First-principles data

Crystal  Space group  Theory  Result
CdReF6  R-3  r²SCAN  minimum Re–F interatomic distance 1.96 Å; minimum Cd–F interatomic distance 2.23 Å
AcLaAs2  R-3m  r²SCAN+rVV10  minimum La–As interatomic distance 3.11 Å; minimum Ac–As interatomic distance 3.19 Å
Zr3RhPt2Al3  P-62m  r²SCAN  minimum Rh–Al interatomic distance 2.55 Å; minimum Pt–Al interatomic distance 2.69 Å; minimum Zr–Pt interatomic distance 2.82 Å
C4H12Mo5N2O16  C2/c  r²SCAN+U+rVV10  minimum N–H interatomic distance 1.04 Å; minimum H–C interatomic distance 1.09 Å; minimum H–O interatomic distance 1.63 Å; minimum Mo–O interatomic distance 1.69 Å
Na2BiSnCl8  P2/m  r²SCAN+rVV10  minimum Sn–Cl interatomic distance 2.56 Å; minimum Bi–Cl interatomic distance 2.66 Å; minimum Na–Cl interatomic distance 2.71 Å
Ag2La2O5  C2/m  r²SCAN  minimum Ag–O interatomic distance 2.07 Å; minimum La–O interatomic distance 2.39 Å
barbosalite (Fe3P2O10H2)  -  r²SCAN+U  minimum H–O interatomic distance 0.98 Å; minimum P–O interatomic distance 1.52 Å; minimum Fe–O interatomic distance 1.93 Å
Eu2Pd2In  C2/c  r²SCAN  Pd–Pd nearest-neighbor distance 2.72 Å; minimum Pd–In interatomic distance 2.75 Å; minimum Eu–Pd interatomic distance 3.11 Å